Computed values

PBEsol ΔSCF on r2SCAN+rVV10 geometries gives a surface Mo atom (bonded to 10 Mo, and to C and Al of the adsorbate; 0.2 Å above the adsorbate-free surface's top heavy atom) beside the adsorbed product of the step AlMe3 → AlMe2* + Me* on bare Mo(110) surface (coverage 0.89 per nm²) (remark: its lab check passed, but had no case like this; the product may have lower forms) an EB(Mo 3d5/2) (EF = 0, calibrated to one experimental line) of 227.91 eV and a ΔBE(Mo 3d5/2) vs. the substrate peak of 0.01 eV.